First-principles data

r2SCAN+DMFT at 600 K with no U on the anions predicts that TiTaO4 (P21/c) (double counting: following, bands: r2scan, kelvin: 600, wavelength: 5000) has a reflectivity at 5000 nm (DMFT) of 19 %, an α(5000 nm) from DMFT of 0.0 per μm, a photon energy at α = 5 × 10⁴ cm⁻¹ for an insulator in DMFT of 1.5 eV and a DMFT-calculated solar absorptivity of the insulator at a film thickness of 200 nm of 59 %.

r2SCAN+DMFT at 600 K with no U on the anions and a fixed double counting gives Co$_2$KTe$_2$ (Cmmm) (double counting: fixed, bands: r2scan, kelvin: 600, wavelength: 5000) (remark: as a metal, which may be false) a reflectivity at 5000 nm (DMFT) of 78 %, an α(5000 nm) from DMFT of 18.0 per μm, a ratio of DMFT to DFT optical spectral weight up to 0.5 eV of 89 %, a DMFT solar absorptance of a flat surface of 66 % and a DMFT luminous transmittance of a 10 nm thick metallic film of 66 %.